DFT results

Q: What does HSE06 on r²SCAN geometries give for a Ga atom (bonded to 4 O; 3.13 Å from the defect) at interstitial H (charge -1; as a hydroxyl; nearest metals Zn at 2.4 Å, Zn at 2.5 Å, Zn at 2.8 Å, In at 2.9 Å and Ga at 2.9 Å) in a-In–Ga–Zn–O with cation ratio In:Ga:Zn = 1:3:2 (remark: such values missed their lab check; a learned potential made the glass; metals trap two of the electrons, and in HSE06 such forms are almost never as stable as charge +1)?
A: The quadrupole coupling C_Q of ⁷¹Ga is -13.0 MHz.

Q: What does HSE06 on r²SCAN geometries give for a Ga atom (bonded to 4 O; 3.27 Å from the defect) at an O vacancy (charge 0; the missing O was bonded to 1 In, 1 Ga and 1 Zn; nearest metals Zn at 1.7 Å, In at 1.7 Å, Ga at 2.8 Å, In at 3.1 Å and Ga at 3.3 Å) in reduced-density amorphous InGaZnO4 (ρ = 5.24 g cm⁻³) (remark: such values missed their lab check; a learned potential made the glass)?
A: The quadrupole coupling C_Q of ⁷¹Ga is 19.4 MHz.